Calculated properties

crystal & symmetry & case & functional & result \\
\hline
AlBP2 & R3m & - & HSE03 & calculated bandgap 0.9 eV \\
ZrTi$_3$Si$_3$Ge & Pm, no. 6 & - & PBE & volume 16 Å³ per atom \\
Ag2La2Si3O10 & I4/mmm & - & LDA & calculated direct gap E$_g$,dir 1.461 eV \\
hafnium tin platinum sulfide (Hf$_2$SnPtS$_8$) & P2/m, no. 10 & -0.8% uniaxial deformation along [100] & HSE06@PBE & calculated bandgap 1.5 eV \\
W3MoSe7Te & P3m1 & +2% uniaxial strain along [1-100] & rev-vdW-DF2 & E(ε) − E(0) 4.030 meV/atom; σ$_{uniaxial}$ (tensile > 0) 3.204 GPa \\
ZnHfP2 & R3m & - & HSE06@PBE & calculated direct gap E$_g$,dir 2.428 eV \\
BaPbO3 & Imma & started as C2/m & MACE-MPA-0 (machine-learned potential) & energy relative to the Imma phase 0.00 meV/atom \\
WMoS3Se & - & sheet, -0.8% uniaxial strain in its plane, at right angles to a shortest lattice vector & PBEsol & m$_h$* (harmonic average over directions) 0.517 m₀; E(ε) − E(0) 0.855 meV/atom; uniaxial stress (tension positive) -1.097 N/m \\
barium cadmium phosphide (BaCd$_2$P$_2$) & P$\bar{3}$m1, no. 164 & (0001) biaxial strain, ε = +0.8% & GLLB-SC & effective mass of electrons 0.16 m₀ \\
LaMnZn$_2$ intermetallic & P4/mmm, no. 123 & - & SevenNet-l3i5 (machine-learned potential) & E$_f$ -0.1 eV per atom \\
indium gallium aluminum nitride (In$_2$GaAlN$_4$) & I$\bar{4}$, no. 82 & - & PBE0@PBE & calculated direct gap E$_g$,dir 2.649 eV \\
MoTiSe$_3$Te & P2$_1$/m, no. 11 & +0.5% uniaxial deformation along [100] & r²SCAN+rVV10 & near-Fermi-level density of states (DOS, window half-width ≈ 0.4 eV) 0.294 states/eV per atom \\